Computed values

1. wurtzite GaN with Gd on 16.7% of the cation sites, (0001) film at +1% biaxial strain, one quasi-random Ga40Gd8N48 cell, uniform polarization reversal through the layered hexagonal structure: r2SCAN+rVV10 (remark: not checked against measurements) ΔE_sw (switching barrier) 417.0 meV per formula unit, energy difference between the reversed and initial states at fixed dopant positions 3.4 meV per formula unit
2. polar orthorhombic (Pca21) HfO2 with Gd on 3.12% of the cation sites and Ta on 3.12% of the cation sites, stress-free, one quasi-random Hf30GdTaO64 cell, uniform polarization reversal through the tetragonal structure: HSE06 on r2SCAN+rVV10 geometries (remark: not checked against measurements) ΔE_sw (switching barrier) 71.1 meV per formula unit
3. vacancy-compensated Ga-doped Pca2₁ Hf0.5Zr0.5O2, Ga on 6.25% of cation sites and vacancies on 1.56% of O sites, (111) film at -1% biaxial strain, one quasi-random Hf15Zr15Ga2O63 cell, uniform polarization reversal through the tetragonal structure: DFT (LDA) (remark: not checked against measurements; the tetragonal structure is distorted) ΔE_sw (switching barrier) 43.9 meV per formula unit, energy difference between the reversed and initial states at fixed dopant positions 35.4 meV per formula unit, half the switched polarization along c 48.5 μC cm⁻²
4. polar orthorhombic (Pca21) Hf0.5Zr0.5O2 with Ti on 6.25% of the cation sites, (001) film at -3% biaxial strain, one quasi-random Hf15Zr15Ti2O64 cell, uniform polarization reversal with the polar and spacer layers swapping roles: DFT (r2SCAN) (remark: not checked against measurements) ΔE_sw (switching barrier) 72.1 meV per formula unit, energy difference between the reversed and initial states at fixed dopant positions 0.2 meV per formula unit, half the switched polarization along c 63.4 μC cm⁻²
5. polar orthorhombic (Pca21) ZrO2 with Y on 6.25% of the cation sites and Nb on 6.25% of the cation sites, (001) film at -2% biaxial strain, one quasi-random Zr28Y2Nb2O64 cell, lowest unconstrained path found for polarization reversal in 32 formula units: r2SCAN+rVV10 (remark: not checked against measurements; the path passes a structure below both polar states) ΔE_sw (switching barrier) 27.7 meV per formula unit
6. polar o-ZrO2 co-doped on the cation sublattice with Lu (3.12%) and Nb (3.12%), stress-free, one quasi-random Zr30LuNbO64 cell, uniform polarization reversal through the tetragonal structure: DFT (LDA) (remark: not checked against measurements) ΔE_sw (switching barrier) 37.4 meV per formula unit, energy difference between the reversed and initial states at fixed dopant positions -1.0 meV per formula unit, half the switched polarization along c 56.5 μC cm⁻²
7. vacancy-compensated Ca-doped Pca2₁ ZrO2, Ca on 3.12% of cation sites and vacancies on 1.56% of O sites, (001) film at -3% biaxial strain, one quasi-random Zr31CaO63 cell, uniform polarization reversal with oxygen crossing the cation planes, through Pbcm: r2SCAN+rVV10 (remark: not checked against measurements) ΔE_sw (switching barrier) 101.9 meV per formula unit, energy difference between the reversed and initial states at fixed dopant positions -0.1 meV per formula unit, half the switched polarization along c 63.2 μC cm⁻²
8. polar orthorhombic (Pca21) ZrO2, (111) film at -3% biaxial strain, uniform polarization reversal through the tetragonal structure: DFT (LDA) (remark: not checked against measurements; the tetragonal structure is distorted) ΔE_sw (switching barrier) 22.8 meV per formula unit, half the switched polarization along c 62.5 μC cm⁻²
9. polar orthorhombic (Pca21) HfO2, (011) film at +2% biaxial strain, lowest unconstrained path found for polarization reversal in 32 formula units: DFT (r2SCAN) (remark: not checked against measurements) ΔE_sw (switching barrier) 29.3 meV per formula unit
10. Sc-doped wurtzite GaN with Sc on 16.7% of cation sites, (0001) film at 0% biaxial strain, one quasi-random Ga40Sc8N48 cell, uniform polarization reversal through the layered hexagonal structure: DFT (LDA) (remark: not checked against measurements) ΔE_sw (switching barrier) 443.6 meV per formula unit, energy difference between the reversed and initial states at fixed dopant positions 0.3 meV per formula unit
11. polar o-ZrO2 co-doped on the cation sublattice with Y (3.12%) and Ta (3.12%), stress-free, one quasi-random Zr30YTaO64 cell, uniform polarization reversal through the tetragonal structure: r2SCAN+rVV10 (remark: not checked against measurements) ΔE_sw (switching barrier) 39.0 meV per formula unit, energy difference between the reversed and initial states at fixed dopant positions -1.9 meV per formula unit, half the switched polarization along c 53.3 μC cm⁻²
12. wurtzite GaN with B on 16.7% of the cation sites, (0001) film at -3% biaxial strain, one quasi-random Ga40B8N48 cell, uniform polarization reversal through the layered hexagonal structure: DFT (r2SCAN) (remark: not checked against measurements) ΔE_sw (switching barrier) 429.6 meV per formula unit, energy difference between the reversed and initial states at fixed dopant positions 5.2 meV per formula unit